DFT results

optB88-vdW//rev-vdW-DF2 gives C$_{2}$H$_{2}$* on Al-terminated D0₂₃ (tI16) ZrAl$_{3}$(110) (remark: the same calculation in rev-vdW-DF2 missed its lab check on binding energies) a Gibbs free energy change on adsorption (harmonic) at 200 °C and 10 Pa of -1.21 eV, a Gibbs free energy change on adsorption (harmonic) at 300 °C and 10 Pa of -0.95 eV and a Gibbs free energy change on adsorption (harmonic) at 400 °C and 10 Pa of -0.69 eV. rev-vdW-DF2 gives Al(iPr-amd)Cl2 adsorbed on Al-terminated Ni2Al3(10-11) (iPr-amd: N,N'-diisopropylacetamidinate) (remark: this method missed its lab check on binding energies; some starts fell apart, so it may be short-lived) a Gibbs free energy change on adsorption (harmonic) at 200 °C and 10 Pa of -0.08 eV, a Gibbs free energy change on adsorption (harmonic) at 300 °C and 10 Pa of 0.27 eV and a Gibbs free energy change on adsorption (harmonic) at 400 °C and 10 Pa of 0.61 eV.